Formula & Symmetry & Functional & Remark & Formation enthalpy [eV atom⁻¹] \\
\hline
PtNi$_{2}$CuAl$_{6}$ & P3m1, trigonal & r2SCAN & - & -0.66 \\
Zn3S2Se & Cm & PBE & - & -0.76 \\
In2Sc2Se3Te3 & Imm2 & PET-OMat-S (machine-learned potential) & - & -0.78 \\
Ca2CdGe & Fmmm & r2SCAN & doubtful: it includes the strain energy of another functional's geometry & -0.51 \\